DFT results

Bi2Sr4S in I4/mmm / DFT-PBEsol / lowest optical phonon at the zone centre (negative if imaginary) 16.56 cm⁻¹
MoAsF6 in R-3 / MACE-MPA-0 (machine-learned potential) / lowest optical phonon at the zone centre (negative if imaginary) 100.1 cm⁻¹
aluminum phosphide in P63/mmc / DFT-HSE06 / lowest optical phonon at the zone centre (negative if imaginary) -300.9 cm⁻¹
AuCs5As2 in R-3m / MACE-MPA-0 (machine-learned potential) / lowest optical phonon at the zone centre (negative if imaginary) 22.78 cm⁻¹
Mg3Zn4Te7 in Cm / DFT-PBEsol / lowest optical phonon at the zone centre (negative if imaginary) 34.40 cm⁻¹
Ru6AgRh in P2/m / DFT-r2SCAN / lowest optical phonon at the zone centre (negative if imaginary) 69.35 cm⁻¹
ZnBiSbO in P4/nmm / MACE-MPA-0 (machine-learned potential) / lowest optical phonon at the zone centre (negative if imaginary) 21.22 cm⁻¹
NaNi2Ga in P63/mmc / DFT-HSE06 / lowest optical phonon at the zone centre (negative if imaginary) 31.30 cm⁻¹
Al2Si2O7 in Fd-3m / rigid-ion Morse (force field) / lowest optical phonon at the zone centre (negative if imaginary) -164.5 cm⁻¹
PtAl4Ge in P4/mmm / BEEF-vdW / lowest optical phonon at the zone centre (negative if imaginary) 97.65 cm⁻¹
HfLu2N2S2 in I4/mmm / MACE-MPA-0 (machine-learned potential) / lowest optical phonon at the zone centre (negative if imaginary) -150.0 cm⁻¹
AgPdHf in I4mm / MACE-MPA-0 (machine-learned potential) / lowest optical phonon at the zone centre (negative if imaginary) 116.7 cm⁻¹
AlSnCo2Ir2Hf2 in P-4m2 / PET-OMat-S (machine-learned potential) / lowest optical phonon at the zone centre (negative if imaginary) 90.18 cm⁻¹
Tl3Pt2 in P-3m1 / DFT-HSE06 / lowest optical phonon at the zone centre (negative if imaginary) 55.66 cm⁻¹
AgCaF4 in I4/mcm / SevenNet-l3i5 (machine-learned potential) / lowest optical phonon at the zone centre (negative if imaginary) 84.14 cm⁻¹
IrTaNb2O8 in Imm2 / PET-OMat-S (machine-learned potential) / lowest optical phonon at the zone centre (negative if imaginary) 115.4 cm⁻¹
ZnNaKO2 in C2/m / MACE-MPA-0 (machine-learned potential) / lowest optical phonon at the zone centre (negative if imaginary) 79.42 cm⁻¹
Zr2WGe2 in P4/mbm / DFT-HSE06 / lowest optical phonon at the zone centre (negative if imaginary) 36.27 cm⁻¹
PtNi3Y4 in P4/mmm / MACE-MPA-0 (machine-learned potential) / lowest optical phonon at the zone centre (negative if imaginary) 47.88 cm⁻¹
GaP in R-3m, +1.5% shear strain between [11-20] and [1-100] / DFT-PBEsol / lowest optical phonon at the zone centre (negative if imaginary) 70.78 cm⁻¹
Hg3Cd3S4Te2 in P3m1 / MACE-MPA-0 (machine-learned potential) / lowest optical phonon at the zone centre (negative if imaginary) 16.94 cm⁻¹
zinc nitride in R-3c / DFT-PBEsol / lowest optical phonon at the zone centre (negative if imaginary) 82.56 cm⁻¹
Al3Ga3P4Sb2 in P3m1 / DFT-PBEsol / lowest optical phonon at the zone centre (negative if imaginary) 36.98 cm⁻¹
ordered Zr1.5Ti0.5CPb in P3m1 / DFT-PBEsol / lowest optical phonon at the zone centre (negative if imaginary) 44.18 cm⁻¹
NbTaZr in P3m1 / DFT-PBEsol / lowest optical phonon at the zone centre (negative if imaginary) 104.8 cm⁻¹
Al4Pt2Ti in R-3m / SevenNet-l3i5 (machine-learned potential) / lowest optical phonon at the zone centre (negative if imaginary) 78.39 cm⁻¹
C9H5N in P-1, pressure: 1.5 GPa / PET-MAD-S 1.6+D3(BJ) (machine-learned potential) / lowest optical phonon at the zone centre (negative if imaginary) 45.48 cm⁻¹
semseyite (Pb9Sb8S21), sheared by +1.12% between the [100] and [010] axes / DFT-PBEsol / lowest optical phonon at the zone centre (negative if imaginary) 11.28 cm⁻¹
IrBa3O6 in C2/m / MACE-MPA-0 (machine-learned potential) / lowest optical phonon at the zone centre (negative if imaginary) 65.96 cm⁻¹
LiB3S5 in P1 / PET-OMat-S (machine-learned potential) / lowest optical phonon at the zone centre (negative if imaginary) 102.7 cm⁻¹
ZrLa2MgO6 in R-3 / DFT-PBEsol / lowest optical phonon at the zone centre (negative if imaginary) -57.03 cm⁻¹ / onset of strong absorption (10 per μm) 4.673 eV / reflectance at 589 nm 15.82 % / refractive index at 589 nm 2.321 / extinction coefficient at 589 nm 0.000 / refractive index at 193 nm 2.484
Ni5Ti in C2/m / DFT-PBEsol / lowest optical phonon at the zone centre (negative if imaginary) 175.2 cm⁻¹